Calculated properties

- chalcopyrite ZnGeP2 (I-42d, #122): r²SCAN0 lattice parameter a 5.444 Å, unit cell dimension c 10.674 Å [measured: a = 5.46, c = 10.71 Å (chalcopyrite, 298 K)]
- pyrite-type RhSe2: BEEF-vdW Rh spin moment 0.00 μB